DFT results

Compound, Symmetry, Functional, Minimum optical phonon frequency ω_min at the Γ point (imaginary modes negative) [cm^-1]
trigonal W₄TiSi₃C₈, P3m1, PET-MAD-S 1.6 (machine-learned potential), 41.72